Simulation summary

- trigonal InGa2Al3N6 in P3m1: PET-OMat-S (machine-learned potential) volume per atom 12 Å³/atom
- WV3S4Te4 in P-6m2: PBEsol+SOC mean density of states in a window of roughly ±0.4 eV centred on EF 0.585 states/eV per atom, largest local magnetic moment (spin contribution) 0.747 μ_B, magnitude of the largest atomic orbital magnetic moment 0.018 μ_B
- orthorhombic Pb3O4 (red lead) in Pbam, (001) biaxial strain, ε∥ = +1%, ε⊥ = 0: HSE12s calculated band gap 2.1 eV; vs experiment: unstrained Pb3O4 (P42/mbc): band gap 2.1 eV (diffuse reflectance spectroscopy)
- CuIr7 in Fm-3m, -2% biaxial strain in the (001) plane: r2SCAN+SOC (remark: doubtful: the average over energy may be far from the value at the Fermi level itself, and can even change the other way) mean density of states in a window of roughly ±0.2 eV centred on EF 1.103 states/eV per atom
- YPt4Ag in F-43m: PBEsol+SOC calculated band gap 0.0 eV
- AlB2-type niobium diboride, [1-100]–[11-20] shear strain: +6.75%: DFT (LDA) mean density of states in a window of roughly ±0.2 eV centred on EF 0.344 states/eV per atom, average Fermi velocity 8.032 10⁵ m/s
- Mg2Co2Ga in Immm: DFT-PBEsol formation energy per atom -0.1 eV per atom
- trigonal Sn3Si3C4Ge2 in P3m1, under 2 GPa: r2SCAN+rVV10 mean density of states in a window of roughly ±0.4 eV centred on EF 0.123 states/eV per atom
- trigonal Ti3CoPt2Si3 in P3m1, -2% (0001) biaxial strain: DFT-PBEsol volume per atom 16 Å³/atom
- hexagonal VNiGe in P-62m: SevenNet-l3i5 (machine-learned potential) Debye temperature (elastic) 360.3 K
- cubic SrAg4Sn in F-43m: DFT-PBEsol volume per atom 21 Å³/atom
- CuPbSiP3 in Cm, on the lattice of CuGeSiP3: WC mean density of states in a window of roughly ±0.4 eV centred on EF 0.235 states/eV per atom
- orthorhombic Nb7In in Cmmm, under 3 GPa: DFT-r2SCAN calculated band gap 0.0 eV
- Y4IrTe3 in Cmmm, Imma order: DFT-PBEsol formation energy per atom -1.2 eV per atom
- β-tin Si in I41/amd: DFT-r2SCAN (remark: doubtful) extinction coefficient κ (λ = 589 nm) 4.354
- tetragonal V4CrIr5 in P4/mmm: TPSS (remark: doubtful: it includes the strain energy of another functional's geometry) formation energy per atom -0.4 eV per atom
- rhombohedral Pb3Cd2S5 in R-3m: DFT-PBEsol reciprocal of the direction-averaged inverse hole effective mass 0.564 m₀
- hexagonal Ni3AuInBi in P-6m2: DFT (LDA) formation energy per atom 0.3 eV per atom
- monoclinic CsRb3Cu2Sn2 in Pm: DFT-r2SCAN mean density of states in a window of roughly ±0.2 eV centred on EF 0.678 states/eV per atom
- rhombohedral AuAg6 in R-3m: DFT-r2SCAN unit-cell parameter a 4.626 Å, unit-cell parameter c 19.80 Å, mass per unit volume 11.46 g/cm³, mean nearest-neighbour (NN) spacing 2.822 Å, shortest Ag–neighbor distance in the first coordination shell 2.815 Å, longest Ag bond length in the first coordination shell 2.842 Å
- monoclinic In4HgTe3 in P2/c: PET-OMat-S (machine-learned potential) formation energy per atom -0.2 eV per atom
- tetragonal FePt4PdAs in P4/mmm, fixed FePt4PdP cell: DFT-PBEsol mean nearest-neighbour (NN) spacing 2.536 Å, average of the 8 shortest interatomic distances from the As site 2.478 Å
- triclinic ScSeS in P-1: WC (remark: doubtful: it includes the strain energy of another functional's geometry) formation energy per atom -1.6 eV per atom
- hexagonal PbTe (lead telluride) in P63/mmc, ε_[0001] = -1%, uniaxial: PBEsol0 calculated lowest direct band-gap energy E_dir 0.950 eV, 50th-percentile optical transition energy 3.260 eV; vs experiment: unstrained PbTe (rocksalt, Fm-3m): smallest direct gap 0.32 eV (300 K, direct)